- gas-phase reaction Ga(EtCp) → Ga + EtCp: ωB97M-V//PBE0-D3(BJ) (remark: not checked against measurements) BDE at 298 K 338.6 kJ/mol, Gibbs free energy change of the reaction at 298 K and 1 bar 298 kJ/mol, Gibbs free energy change of the reaction at 500 K and 1 bar 269 kJ/mol, Gibbs free energy change of the reaction at 700 K and 1 bar 240 kJ/mol
- the gas-phase reaction Fe(tfac)2 → Fe(tfac) + tfac, tfac: trifluoroacetylacetonato: ωB97M-V//PBE0-D3(BJ) (remark: not checked against measurements; a ground state's spin is unsure) BDE at 298 K 482.3 kJ/mol, Gibbs free energy change of the reaction at 298 K and 1 bar 420 kJ/mol, Gibbs free energy change of the reaction at 500 K and 1 bar 375 kJ/mol, Gibbs free energy change of the reaction at 700 K and 1 bar 331 kJ/mol
- gas-phase reaction In(iPr-fmd)3 → In(iPr-fmd)2 + iPr-fmd, iPr-fmd: N,N'-diisopropylformamidinato: r2SCAN-D4//PBE0-D3(BJ) (remark: not checked against measurements) BDE at 298 K 318.2 kJ/mol
- gas-phase reaction AlCl2(NEtMe) → AlCl(NEtMe) + Cl: ωB97M-V//PBE0-D3(BJ) (remark: not checked against measurements) BDE at 298 K 505.4 kJ/mol, Gibbs free energy change of the reaction at 298 K and 1 bar 467 kJ/mol, Gibbs free energy change of the reaction at 500 K and 1 bar 440 kJ/mol, Gibbs free energy change of the reaction at 700 K and 1 bar 412 kJ/mol
- gas-phase reaction Ge(NMe2)2(OH)2 → Ge(NMe2)(OH)2 + NMe2: PBE0-D3(BJ) (remark: not checked against measurements) BDE at 298 K 287.0 kJ/mol, reaction entropy change at 298 K, 1 bar 197 J/(mol K)
- gas-phase reaction MoCl3(OiPr)2 → MoCl3(OiPr) + OiPr: PBE0-D3(BJ) (remark: not checked against measurements) BDE at 298 K 256.9 kJ/mol, reaction entropy change at 298 K, 1 bar 206 J/(mol K)
- gas-phase reaction InH2(NHMe) → InH2 + NHMe: ωB97M-V//PBE0-D3(BJ) (remark: not checked against measurements) BDE at 298 K 291.8 kJ/mol, Gibbs free energy change of the reaction at 298 K and 1 bar 244 kJ/mol, Gibbs free energy change of the reaction at 500 K and 1 bar 211 kJ/mol, Gibbs free energy change of the reaction at 700 K and 1 bar 179 kJ/mol
- gas-phase reaction TeH(SiH3) → TeH + SiH3: ωB97M-V//PBE0-D3(BJ) (remark: spin-orbit coupling is treated only roughly) BDE at 298 K 258.0 kJ/mol, Gibbs free energy change of the reaction at 298 K and 1 bar 219 kJ/mol, Gibbs free energy change of the reaction at 500 K and 1 bar 192 kJ/mol, Gibbs free energy change of the reaction at 700 K and 1 bar 166 kJ/mol
- gas-phase reaction Ir(MeCp)(chd) → Ir(MeCp) + chd, chd: 1,3-cyclohexadiene: ωB97M-V//PBE0-D3(BJ) (remark: not checked against measurements) BDE at 298 K 456.5 kJ/mol, Gibbs free energy change of the reaction at 298 K and 1 bar 391 kJ/mol, Gibbs free energy change of the reaction at 500 K and 1 bar 345 kJ/mol, Gibbs free energy change of the reaction at 700 K and 1 bar 300 kJ/mol
- gas-phase reaction SeHCl → SeH + Cl: CCSD(T)//PBE0-D3(BJ) BDE at 298 K 239.0 kJ/mol
- gas-phase reaction In(iPr-amd) → In + iPr-amd, iPr-amd: N,N'-diisopropylacetamidinato: ωB97M-V//PBE0-D3(BJ) (remark: not checked against measurements; spin-orbit coupling is treated only roughly) BDE at 298 K 316.1 kJ/mol, Gibbs free energy change of the reaction at 298 K and 1 bar 277 kJ/mol, Gibbs free energy change of the reaction at 500 K and 1 bar 249 kJ/mol, Gibbs free energy change of the reaction at 700 K and 1 bar 221 kJ/mol
- the gas-phase reaction BiH2I → BiH2 + I: ωB97M-V//PBE0-D3(BJ) (remark: not checked against measurements) BDE at 298 K 182.0 kJ/mol, Gibbs free energy change of the reaction at 298 K and 1 bar 147 kJ/mol, Gibbs free energy change of the reaction at 500 K and 1 bar 124 kJ/mol, Gibbs free energy change of the reaction at 700 K and 1 bar 100 kJ/mol
- gas-phase reaction Si(NMe2)3(OMe) → Si(NMe2)2(OMe) + NMe2: ωB97M-V//PBE0-D3(BJ) (remark: not checked against measurements) BDE at 298 K 428.2 kJ/mol, Gibbs free energy change of the reaction at 298 K and 1 bar 366 kJ/mol, Gibbs free energy change of the reaction at 500 K and 1 bar 323 kJ/mol, Gibbs free energy change of the reaction at 700 K and 1 bar 282 kJ/mol
- the gas-phase reaction MoOCl4 → MoCl4 + O: r2SCAN-D4//PBE0-D3(BJ) (remark: not checked against measurements) BDE at 298 K 487.4 kJ/mol
- gas-phase reaction Ga(Me-amd) → Ga + Me-amd, Me-amd: N,N'-dimethylacetamidinato: PBE0-D3(BJ) (remark: not checked against measurements) BDE at 298 K 343.0 kJ/mol, reaction entropy change at 298 K, 1 bar 119 J/(mol K)
- gas-phase reaction GaMe2(OSiMe3) → GaMe2 + OSiMe3: CCSD(T)//PBE0-D3(BJ) (remark: not checked against measurements) BDE at 298 K 486.1 kJ/mol
- gas-phase reaction RhCp(C2H4)(CO) → RhCp(C2H4) + CO: ωB97M-V//PBE0-D3(BJ) (remark: not checked against measurements) BDE at 298 K 189.0 kJ/mol, Gibbs free energy change of the reaction at 298 K and 1 bar 143 kJ/mol, Gibbs free energy change of the reaction at 500 K and 1 bar 112 kJ/mol, Gibbs free energy change of the reaction at 700 K and 1 bar 80 kJ/mol
- gas-phase reaction SiH3(CH2tBu) → SiH3 + CH2tBu: ωB97M-V//PBE0-D3(BJ) BDE at 298 K 362.2 kJ/mol, Gibbs free energy change of the reaction at 298 K and 1 bar 308 kJ/mol, Gibbs free energy change of the reaction at 500 K and 1 bar 271 kJ/mol, Gibbs free energy change of the reaction at 700 K and 1 bar 233 kJ/mol
- gas-phase reaction In(NH2)2(NMe2) → In(NH2)(NMe2) + NH2: ωB97M(2)//PBE0-D3(BJ) (remark: not checked against measurements) BDE at 298 K 305.5 kJ/mol
- gas-phase reaction In(hfac)3 → In(hfac)2 + hfac, hfac: hexafluoroacetylacetonato: PBE0-D3(BJ) (remark: not checked against measurements) BDE at 298 K 375.1 kJ/mol, reaction entropy change at 298 K, 1 bar 234 J/(mol K)
- gas-phase reaction ZnHCl → ZnCl + H: PBE0-D3(BJ) BDE at 298 K 319.5 kJ/mol, reaction entropy change at 298 K, 1 bar 115 J/(mol K)
- the gas-phase reaction AlH2(NMe2) → AlH(NMe2) + H: r2SCAN-D4//PBE0-D3(BJ) (remark: not checked against measurements) BDE at 298 K 341.4 kJ/mol
- the gas-phase reaction BH3(NMe3) → BH3 + NMe3: PBE0-D3(BJ) (remark: this method missed its lab check) BDE at 298 K 160.6 kJ/mol, reaction entropy change at 298 K, 1 bar 161 J/(mol K)
- gas-phase reaction HfCp2Me2 → HfCp2Me + Me: CCSD(T)//PBE0-D3(BJ) (remark: not checked against measurements) BDE at 298 K 284.4 kJ/mol